Relaxed structures from a DFT study of the reaction TiCpCl3* → Ti(cyclo[CCHCHCHCH])Cl3* + H* on Si-terminated C54-TiSi2(111) precovered with 13.9 H per nm²

They can include metastable forms and reference structures, such as a clean host or a free molecule. Learned potentials proposed many of the starting structures, and made any amorphous part.

A slab (H19Si48Ti24), relaxed in rev-vdW-DF2 with the first 30 atoms held:
91
Lattice="11.8869 0 0 -3.2621 11.4608 0 0 0 25" pbc="T T F"
Si 0.07 2.651 6
Si 6.014 2.651 6
Si 2.945 6.471 6
Si 8.889 6.471 6
Si -0.123 10.292 6
Si 5.82 10.292 6
Si 3.042 1.896 6.934
Si 8.986 1.896 6.934
Si -0.026 5.716 6.934
Si 5.917 5.716 6.934
Si 2.849 9.536 6.934
Si 8.792 9.536 6.934
Ti 5.072 0.384 7.256
Ti 11.016 0.384 7.256
Ti 2.004 4.204 7.256
Ti 7.947 4.204 7.256
Ti -1.065 8.024 7.256
Ti 4.879 8.024 7.256
Ti -0.968 3.448 8.19
Ti 4.975 3.448 8.19
Ti 1.907 7.269 8.19
Ti 7.85 7.269 8.19
Ti -1.162 11.089 8.19
Ti 4.782 11.089 8.19
Si 1.062 1.936 8.512
Si 7.005 1.936 8.512
Si 3.937 5.757 8.512
Si 9.88 5.757 8.512
Si 0.868 9.577 8.512
Si 6.812 9.577 8.512
Si 4.037 1.193 9.441
Si 9.959 1.203 9.419
Si 0.948 5.013 9.413
Si -2.119 8.826 9.402
Si 3.827 8.839 9.416
Si 6.873 5.004 9.47
Si 2.918 3.406 9.686
Si 8.861 3.445 9.701
Si 5.785 7.259 9.687
Si 2.726 11.076 9.694
Si 8.641 11.08 9.703
Si -0.138 7.254 9.753
Si 2.892 6.518 10.635
Si 5.933 2.709 10.693
Si 8.871 6.521 10.688
Si -0.172 10.34 10.689
Si 5.749 10.333 10.681
Si 0.011 2.653 10.756
Ti 1.977 1.102 10.942
Ti 7.718 8.761 10.918
Ti 7.929 1.141 10.958
Ti -1.071 4.93 10.979
Ti 1.8 8.783 10.961
Ti 4.843 4.976 11.133
Ti 1.894 4.25 11.835
Ti 4.989 0.432 11.924
Ti 7.889 4.185 11.94
Ti 4.772 8.028 11.895
Ti 10.91 0.292 11.975
Si 6.813 6.55 11.969
Si -2.332 10.209 12.013
Si 3.675 10.328 12.009
Si 9.864 2.604 12.116
Si 3.783 2.68 12.099
Ti -1.066 7.993 12.063
Si 0.892 6.465 12.196
H 4.992 5.025 13.004
Si 7.077 1.864 13.236
Si 9.895 5.63 13.243
Si 6.83 9.387 13.206
Si 0.953 9.6 13.214
H 10.621 1.775 13.282
Si 1.729 2.157 13.315
Si 3.542 5.707 13.28
H -2.962 11.02 13.264
H 1.017 3.59 13.402
H 0.025 7.154 13.393
H 3.782 7.279 13.411
H 6.583 10.954 13.433
H 5.506 1.555 13.462
H 6.89 3.424 13.48
H 8.36 5.252 13.518
H 9.657 7.207 13.462
H 5.28 9.049 13.475
H -0.639 9.272 13.467
H 0.762 11.15 13.484
H 7.409 9.01 14.536
H 1.5 9.135 14.532
H 7.629 1.431 14.56
H -1.386 5.258 14.563
H 3.631 5.414 14.754
